{"compound": "Mg₂Sn₂As₃P", "space_group": "C2, #5", "system": "interstitial K atom (Kᵢ)", "method": "r2SCAN+rVV10", "relaxation volume of one K interstitial [Å3]": 34.4, "change in the cell's net magnetic moment due to a single potassium interstitial [μ_B]": 0.00}
{"compound": "zincblende GeSi", "space_group": "F-43m, #216", "system": "interstitial K atom (Kᵢ)", "method": "r²SCAN", "relaxation volume of one K interstitial [Å3]": 27.1, "change in the cell's net magnetic moment due to a single potassium interstitial [μ_B]": 0.00}